Computed values

clean silicon (001) surface with a 2×1 reconstruction, reaction SiCl4(g) → SiCl3* + Cl* (dissociative adsorption; the two halves go to the two atoms of one dimer) at whichever two nearby dimer atoms give the lowest path (bare Si and bare Si), 2.36 nm² cell; transition-state theory on HSE06-D3(BJ)//r2SCAN+rVV10 (remark: r2SCAN+rVV10 missed its lab check on barriers); log10(k/s⁻¹) from the adsorbed state at 800 °C: 10.6; log10(k/s⁻¹) from the adsorbed state at 1000 °C: 10.8
hydroxylated (101) surface of α-cristobalite SiO₂, 4.9 OH nm⁻², all single silanols, reaction O-H* + SiMe3(OMe) → O-SiMe2(OMe)* + CH4 (first ligand exchange), 1.63 nm² cell; transition-state theory on rev-vdW-DF2//r2SCAN+rVV10 (remark: r2SCAN+rVV10 missed its lab check on barriers); log10(k/s⁻¹) from the adsorbed state at 100 °C: -12.6; log10(k/s⁻¹) from the adsorbed state at 200 °C: -7.4; log10(k/s⁻¹) from the adsorbed state at 300 °C: -4.1; log10(k/s⁻¹) from the adsorbed state at 400 °C: -1.7